{"formula": "SnSb2S2Te2", "case": "two-dimensional structure, under an in-plane biaxial strain of -1%", "xc": "HSE06@PBE", "theoretical direct band gap [eV]": 0.557}